Computed values

C3H5NTe2 (space group No. 2), at 2 GPa by rVV10 => calculated smallest direct gap 1.696 eV
Ga4BNP4 (space group R3m) by HSE06 => calculated smallest direct gap 0.568 eV